crystal & symmetry & case & method & surface energy [J/m²] \\
\hline
(10-11)-oriented Ba$_{13}$Au$_{14}$Bi$_{14}$ surface & P-3, no. 147 & - & DFT-r2SCAN & 0.51 \\
(01-11)-oriented Ni$_2$Ga$_2$Al surface & P-3m1, no. 164 & spin-unpolarized & DFT-PBEsol & 1.61 \\
(01-12)-oriented Pb$_2$HfSnO$_6$ surface & R3, no. 146 & - & DFT-r2SCAN & 1.05 \\
CsLaRh4Si4 & P4/mmm & (001) surface, another cut & DFT-r2SCAN & 0.53 \\